Simulation summary

## TaHf2C3 (I4/mmm)
PBE results
mean density of states in a window of roughly ±0.2 eV centred on E_F: 0.219 states/eV per atom